First-principles data

When MgZn3Se4 in No. 121 is calculated with HSEsol, the calculated band gap is 2.62 eV.
When Rb3AuPb4 (120) in No. 59 is calculated with r²SCAN, the surface energy is 0.23 J/m².
We ran GGA-PBEsol on Tl2SnSb2Se6 in No. 162 and found that its bulk modulus is 34 GPa.
We ran the RPA on a reaction (on r²SCAN's orbitals) on TaMoB2 in No. 38 and found that its energy given off on taking up N2 by the RPA is 3.65 eV per molecule.
We ran r²SCAN on CaNiGe2 in Cmcm and found that its density is 5.56 g/cm³, its energy above competing phases is -12 meV/atom, its cohesive energy is 4.19 eV/atom and its states at Fermi level is 0.42 per eV per atom.
We ran r²SCAN+rVV10 on Y2PbTe in No. 141 and found that its density is 7.09 g/cm³, its energy above competing phases is -25 meV/atom, its cohesive energy is 4.80 eV/atom and its states at Fermi level is 0.14 per eV per atom.
We ran r²SCAN on ScMoSi (11-21) in No. 189 and found that its surface energy is 1.91 J/m².
We ran r²SCAN on HfZrN in No. 31 and found that its formation energy is -1.37 eV per atom.
When BaIn2Te2S2 in No. 22 is calculated with r²SCAN+rVV10, the volume is 33.3 Å³ per atom.
When half-Heusler LiMgP in F-43m is calculated with AFQMC on cohesion (with the RPA's size correction), the cohesive energy by AFQMC is 3.15 eV per atom and the share of the cohesive energy that comes from correlation is 38 %.
We ran r²SCAN on NbRuBe4 in No. 216 and found that its density is 6.17 g/cm³, its energy above competing phases is -58 meV/atom, its cohesive energy is 5.09 eV/atom and its states at Fermi level is 0.27 per eV per atom.
We ran r²SCAN on ye'elimite (C4A3$) in No. 217 and found that its bulk modulus is 94 GPa.
We ran r²SCAN on Co21In2B6 in Fm-3m and found that its bulk modulus is 204 GPa.
When Ba4Cd in No. 139 is calculated with r²SCAN (remark: the magnetic order is undecided), the largest atomic moment is 0.09 μB, the magnetisation is 0.00 T and the size of the spin polarisation at Fermi level is 38 %.
We ran r²SCAN+rVV10 on CaIn2P2 in No. 194 and found that its density is 4.49 g/cm³, its energy above competing phases is -68 meV/atom and its cohesive energy is 3.69 eV/atom.
When L21 Ni2ZnGe is calculated with GGA-PBEsol, the volume is 11.7 Å³ per atom.